Calculated properties

According to r²SCAN+rVV10, one Xe atom in hydrogenated amorphous carbon (a-C:H) with 36% H (modelled as C96H54) (at one cell's bottleneck, in a ring of 24 C atoms, centred 1.79 Å from the nearest atom of the undisturbed glass, closest contact Xe to H 2.27 Å, at the transition state) (remark: the glass is a bond-switching model) has a maximum guest harmonic frequency in the frozen-host approximation of 190 cm⁻¹ and a 2nd highest harmonic vibrational wavenumber of the guest in the rigid glass of 90 cm⁻¹.
According to r²SCAN+rVV10, one He atom in carbon-bridged OSG (SiCOH) with bridging CH2:O = 1:3 (model Si32C16O48H32) (guest at the saddle point, in the migration bottleneck of one glass model, centred 1.88 Å from the nearest atom before gas insertion, tightest contact He to H 2.03 Å) (remark: the glass is a bond-switching model) has a maximum guest harmonic frequency in the frozen-host approximation of 310 cm⁻¹ and a 2nd highest harmonic vibrational wavenumber of the guest in the rigid glass of 120 cm⁻¹.